Computed values

| crystal | symmetry | theory | result |
|---|---|---|---|
| BeInAlSe3S | P1 | DFT (r2SCAN) | average distance d_avg from S to the 3 nearest atoms 2.296 Å |
| ordered PtSe₁.₅S₀.₅ | P2/m | rVV10 | average distance d_avg from S to the 3 nearest atoms 2.456 Å; average distance d_avg from Se to the 3 nearest atoms 2.559 Å |
| WAlS₃O | P1̄ | DFT-PBEsol | average distance d_avg from S to the 3 nearest atoms 2.369 Å |
| As4Se3SCl4 | Cm | r2SCAN+D3(BJ) | average distance d_avg from S to the 3 nearest atoms 2.443 Å; average distance d_avg from Se to the 3 nearest atoms 2.579 Å |
| ordered SbTeSe₀.₇₅S₀.₂₅ | P1 | DFT-PBEsol | average distance d_avg from S to the 3 nearest atoms 2.676 Å |
| MoSSe | Cm | r2SCAN+rVV10 | average distance d_avg from S to the 3 nearest atoms 2.407 Å |
| PbSO | P21212 | DFT (r2SCAN) | average distance d_avg from S to the 3 nearest atoms 2.609 Å |
| ScZn₂SbS₃O₃ | P1 | DFT (r2SCAN) | average distance d_avg from S to the 3 nearest atoms 2.413 Å |
| In₃Ga₃SeS₂Te₃ | P1 | r2SCAN+D3(BJ) | average distance d_avg from S to the 3 nearest atoms 2.496 Å |
| MgIn₂Se₂S₂ | P1 | DFT (r2SCAN) | average distance d_avg from S to the 3 nearest atoms 2.477 Å |
| Cs₃La₃Te₂S₄ | P1 | DFT (r2SCAN) | average distance d_avg from S to the 3 nearest atoms 2.928 Å |
| K2Y2Se3S | Cm | DFT (r2SCAN) | average distance d_avg from S to the 3 nearest atoms 2.780 Å; average distance d_avg from Se to the 3 nearest atoms 2.884 Å |
| Hf₂ZrSnS₈ | C2/m | r2SCAN+rVV10 | average distance d_avg from S to the 3 nearest atoms 2.560 Å |
| ScSb₂S₄Br | C2/m | DFT (r2SCAN) | average distance d_avg from S to the 3 nearest atoms 2.579 Å |
| Hf₂PtS₄Te₂ | Cm | r2SCAN+D3(BJ) | average distance d_avg from S to the 3 nearest atoms 2.490 Å |
| KAgCdSeS | P1̄ | DFT (r2SCAN) | average distance d_avg from S to the 3 nearest atoms 2.523 Å |
| Cs2Mg2Au2SeS3 | Cm | DFT (r2SCAN) | average distance d_avg from S to the 3 nearest atoms 2.431 Å; average distance d_avg from Se to the 3 nearest atoms 2.555 Å |
| Cs₂AcLaSe₃S | Pm | hybrid DFT (HSE06) | average distance d_avg from S to the 3 nearest atoms 2.969 Å; average distance d_avg from Se to the 3 nearest atoms 3.090 Å |